| formula | case | theory | remark | Cu 2p3/2 core-level binding energy (CLBE, Fermi-level reference, aligned to one measured peak) [eV] | Cu 2p3/2 core-level shift with respect to the substrate line [eV] |
|---|---|---|---|---|---|
| bare Cu(110) | surface Cu atom (bonded to H and 7 Cu; level with the adsorbate-free surface's top heavy atom; one of 2 alike) beside the adsorbed product of the step N2H4 → NHNH2* + H* (N2H4 dissociates at a bond to H), coverage 0.93 per nm² | PBEsol ΔSCF on r²SCAN+rVV10 geometries | the product may have lower forms | 932.61 | -0.20 |